BiAuSr$_2$O$_6$ in C2/m was studied in PBEsol, where its energy of formation equals -1.68 eV/atom. Within rev-vdW-DF2, CuIrHf in Cmcm is found to have a calculated band gap of 0.00 eV. CdBa$_2$Sb$_2$ in Cmc2$_1$ was studied in PBEsol, where its volume equals 36.7 Å³/atom. BiScNa$_2$Se$_2$S$_2$ in P2/m (under biaxial strain of +1% in the (001) plane) was studied in SevenNet-0+D3(BJ) (machine-learned potential), where its volume equals 23.0 Å³/atom. Fe$_4$S$_5$ in Cmcm was studied in PBEsol, where its volume equals 12.9 Å³/atom. Within HSE06+D3, HfZrTiSe6 in P312 is found to have a lattice constant a of 6.382 Å, a lattice constant c of 6.272 Å, a density of 5.941 g/cm³, a mean distance to the nearest neighbour of 2.588 Å, a shortest distance from Zr to its first shell of neighbours of 2.670 Å and a longest distance from Zr to its first shell of neighbours of 2.670 Å. Within r²SCAN+D3(BJ), ordered Sb$_2$Se$_{1.25}$S$_{0.25}$Te$_{1.5}$ in Cm (ε_[100] = +3%, uniaxial) is found to have a mean electron mass of 0.14 m_e. Within r²SCAN+SOC, Ti$_7$TaN$_4$ in P3m1 is found to have a volume of 12.5 Å³/atom.